intermetallic Rh3Al [P6_3/mmc] by HSE06 → theoretical band gap 0.0 eV
La2Pd2In [Immm] by r2SCAN → plasma frequency ωp 3.75 eV, RMS Fermi velocity 4.34 ×10⁵ m/s, bulk resistivity × electron mean free path 16.0 ×10⁻¹⁶ Ω m², smallest intraband plasma frequency 3.59 eV, maximum Drude plasma frequency 3.96 eV, product of resistivity and electron mean free path along the most favourable axis 15.0 ×10⁻¹⁶ Ω m²
intermetallic RuRh6Ga [P4/mmm] by r2SCAN → number of electrons in occupied 4p states per Ga atom 2.1, occupied Ga 4p band center relative to the Fermi level -4.05 eV
chromium tin fluoride (CrSnF4) [C2/c] by r²SCAN+U → average net Bader charge per Cr atom 1.61 e, average net Bader charge per Sn atom 1.59 e, average net Bader charge per F atom -0.80 e